| Crystal | System | Functional | Remark | Result |
|---|---|---|---|---|
| Si₃H₈_ad → SiH₃SiHSiH₃_ad + H_ad on TiSi₂(021) (C49 phase, Si termination, axes b > c > a) | - | harmonic transition-state theory on r2SCAN+rVV10//rev-vdW-DF2 | the same calculation in rev-vdW-DF2 missed its lab check on barriers; further bonds break past the saddle | lg(k_rev/s⁻¹) at 300 °C, site-normalised, unit coverages 4.9; log10 of the reaction probability per incident gas molecule at 300 °C 0.0 |
| SiH₄* → SiH₃* + H* on acac-precovered Ru(0001) (1.9 acac/nm²) | 1.59 nm² cell, acac: acetylacetonate | harmonic transition-state theory on optB88-vdW//rev-vdW-DF2 | the same calculation in rev-vdW-DF2 missed its lab check on clean surfaces' barriers; a bond is so stretched that an adsorbate may be little more than its pieces; may be too fast, as any rise to the separated fragments isn't counted | lg(k_rev/s⁻¹) at 300 °C, site-normalised, unit coverages 9.6 |
| *SiO → *O + *Si on Mo(110), Si precoverage 16.9 atoms/nm² | supercell area of 1.12 nm² | harmonic transition-state theory on optB88-vdW//rev-vdW-DF2 | the same calculation in rev-vdW-DF2 missed its lab check on clean surfaces' barriers; the surface itself rearranges; the layer rearranges into a higher form than its reference, and a lower one may exist; the barrier may be too high, as the path starts above the reactants' lowest state | lg(k_rev/s⁻¹) at 300 °C, site-normalised, unit coverages 6.1 |
| the reaction SiClI* → SiCl* + I* on Si-terminated tetragonal MoSi2(112) | - | harmonic transition-state theory on r2SCAN+rVV10//rev-vdW-DF2 | the same calculation in rev-vdW-DF2 missed its lab check on barriers; the surface itself rearranges | lg(k_rev/s⁻¹) at 300 °C, site-normalised, unit coverages 8.2 |
| the reaction CCHC* → CHC* + C* on Rh(111) precovered with 13.9 O per nm² | 1.01 nm² cell | harmonic transition-state theory on RPBE//rev-vdW-DF2 | an adsorbed atom has sunk below the surface; the saddle has no imaginary mode on a rigid slab; the surface itself rearranges; the layer rearranges into a higher form than its reference, and a lower one may exist; the barrier may be too low, as DFT didn't follow the whole path | lg(k_rev/s⁻¹) at 300 °C, site-normalised, unit coverages -3.9 |
| reaction CuCl* + Al* → AlCl* + Cu* on Al-terminated θ-CuAl2(001) precovered with 15.7 Al per nm² | supercell area of 1.46 nm² | harmonic transition-state theory on optB88-vdW//rev-vdW-DF2 | the same calculation in rev-vdW-DF2 missed its lab check on clean surfaces' barriers; the surface itself rearranges; an adsorbed state may be short-lived; the barrier may be too low, as DFT didn't follow the whole path; only an estimate, as no saddle converged | lg(k_rev/s⁻¹) at 300 °C, site-normalised, unit coverages 4.2 |
| the reaction AlH3F* + TiF3* → TiHF3* + AlH2F* on Al-terminated γ-TiAl(110) | - | harmonic transition-state theory on r2SCAN+rVV10//rev-vdW-DF2 | the same calculation in rev-vdW-DF2 missed its lab check on barriers; a bond is so stretched that an adsorbate may be little more than its pieces; the barrier may be far too high, as the path may not begin at the reactant's lowest pose; the path may not begin at the reactant's pose; the slab's lower magnetic state isn't used | lg(k_rev/s⁻¹) at 300 °C, site-normalised, unit coverages 4.9 |
| TaCl₄(ads) → TaCl₃(ads) + Cl(ads) on Si-terminated TaSi₂(101̄2) | - | harmonic transition-state theory on optB88-vdW//rev-vdW-DF2 | the same calculation in rev-vdW-DF2 missed its lab check on barriers; the surface itself rearranges | lg(k_rev/s⁻¹) at 300 °C, site-normalised, unit coverages 6.0 |
| elementary step IrH(CO)₄* + * → Ir(CO)₄* + H* on Ir(111) | - | harmonic transition-state theory on RPBE//rev-vdW-DF2 | a ligand is bound by another atom than usual; it probably has a faster way to split; only an estimate, as no saddle converged; a reactant or product has no intact minimum | lg(k_rev/s⁻¹) at 300 °C, site-normalised, unit coverages 10.6 |
| reaction P2* → 2 P* on Ni-terminated δ-Ni2Si(100) (axes b < a < c) | - | harmonic transition-state theory on r2SCAN+rVV10//rev-vdW-DF2 | the same calculation in rev-vdW-DF2 missed its lab check on barriers; the surface itself rearranges; the saddle has no imaginary mode on a rigid slab; the barrier may be too low, as DFT didn't follow the whole path | lg(k_rev/s⁻¹) at 300 °C, site-normalised, unit coverages 6.1 |
| decomposition of chemisorbed or physisorbed AlHI to surface-bound AlI and H on Al/Rh-terminated RhAl(110) | - | harmonic transition-state theory on RPBE//rev-vdW-DF2 | - | lg(k_rev/s⁻¹) at 300 °C, site-normalised, unit coverages 12.1 |
| the reaction SiICH2CHCH2* → CH2CHCH2* + SiI* on Ni/Si-terminated NiSi(111) | - | harmonic transition-state theory on optB88-vdW//rev-vdW-DF2 | the same calculation in rev-vdW-DF2 missed its lab check on barriers | lg(k_rev/s⁻¹) at 300 °C, site-normalised, unit coverages 0.2 |